Calculated properties

InGa2NAs2 [Imm2], strained +1.12% in shear between [100] and [001]; mBEEF; calculated bandgap energy: 0.00 eV
Al3Rh2 [P-3m1]; optB88-vdW; average volume per atom: 15.5 A^3/atom